HSE06 run on CsGeF3 in R3m finished: calculated band gap Eg = 5.02 eV
r2SCAN+rVV10 run on K2LiAuS2 in Cccm finished: calculated band gap Eg = 2.63 eV
HSE06 run on Hg2SbF7 in C2/m finished: calculated band gap Eg = 3.57 eV
HSE06 run on BaCaGe in Pnma finished: calculated band gap Eg = 0.66 eV